Simulation summary

Al5P2AsBi2 [I-4m2]; revTPSS; average volume per atom: 25.1 Å3/atom
GaPSSe3 [P1], on the lattice of AlPSSe3; r2SCAN; computed direct band gap: 2.294 eV
AgAuMg2 [Fm-3m]; EAM (force field); average volume per atom: 19.4 Å3/atom
AgPdEr2 [P4/mmm]; HSE06; computed VBM–CBM gap: 0.00 eV
AlSc2N3 [Immm], under uniaxial strain of +1.2% in the [010] direction; r2SCAN; average volume per atom: 10.5 Å3/atom
TiO2 [R3m], in the MoO2 lattice; rVV10; computed direct band gap: 1.307 eV; vs lab value: unstrained TiO2 (anatase, I41/amd): smallest direct gap = 3.5 eV
Y2MgF8 [C2/m], under uniaxial strain of +3% in the [010] direction; PET-OMat-S (machine-learned potential); average volume per atom: 13.6 Å3/atom
Al3AsSb2 [Imm2]; PBE0; computed VBM–CBM gap: 2.38 eV